Calculated properties

Crystal; Space group; Functional; Formation energy [eV/atom]
MoSc₂; P4/nmm, tetragonal; r2SCAN; 0.04
CdAg₂SiSeS₃; Cm, monoclinic; r2SCAN; -0.53